First-principles data

Calculations on the etch step (*Si)2(*SiF)GeF + HF(g) → (*Si)2GeF2 + *SiHF (HF breaking the Ge-Si dimer bond) on Si0.5Ge0.5(100)-2×1 capped with one F per dimer atom (at a site where one Ge atom starts bonded to F at 1.74, Si at 2.40, Si at 2.41, Si at 2.46 Å, 1.22 nm² cell) with r2SCAN+rVV10 (remark: one random arrangement of the alloy) yield an interatomic Ge-F distance in the activated complex (bond made by the reaction) of 2.08 angstrom, an interatomic Si-H distance in the activated complex (bond made by the reaction) of 2.14 angstrom, a r(F-H) at the TS, bond broken of 1.00 angstrom, a r(Ge-Si) at the TS, bond broken of 3.15 angstrom and a lower bound on ν‡, the imaginary frequency at the saddle point of 210 1/cm.
Calculations on the etch step (*Ge)GeF3 + HF(g) + HF(g) → *GeH + GeF4(g) + HF(g) (HF breaking the last Ge-Ge back bond, with a second HF as the proton's relay; once the site has reacted with 2 HF) on Ge(100)-(2×1), with one H on each dimer atom (1.28 nm² cell) with r2SCAN+rVV10 (remark: other bonds change too; the saddle covers only part of the step) yield a Ge-F distance at the transition state (a bond that the reaction forms) of 2.33 Å, a F-H distance at the transition state (a bond that the reaction forms) of 1.28 Å, a Ge-H distance at the transition state (a bond that the reaction forms) of 1.77 Å, a F-H distance at the transition state (a bond that the reaction breaks, shorter of two) of 1.04 Å, a F-H distance at the transition state (a bond that the reaction breaks, longer of two) of 1.49 Å and a TS bond distance of the Ge–Ge bond cleaved in the reaction of 2.46 angstrom.